Calculated properties

AgCdZnAlS4 in I-4; r2SCAN+rVV10; B_0 73 GPa